According to the study of a defect (r²SCAN+rVV10, along one configuration coordinate), Sb(Te) in Li4CdTe3 [C222_1] has a room-temperature width of the acceptor's emission band of 0.36 eV and a defect's Huang-Rhys factor of 13.4. At the r²SCAN+rVV10 level, CsNi3Ge4 [R-3m] (no spin) shows a density of 6.50 g/cm³, a cohesive energy of 4.16 eV/atom and a states at Fermi level of 0.443 per eV per atom.